According to DFT-PBEsol, Ni3AuCu2Sb2 [Amm2] has a volume of 14.2 Å³ per atom.